First-principles data

CH3OH adsorbed on Rh(211) precovered with 5.6 Cl per nm², 1.07 nm² cell by r²SCAN+rVV10//rev-vdW-DF2 (remark: the same calculation in rev-vdW-DF2 missed its lab check on clean surfaces; the slab's lower magnetic state isn't used) => adsorption energy (negative if bound) -0.94 eV, change in adsorption energy from the clean surface (positive if weaker) 0.04 eV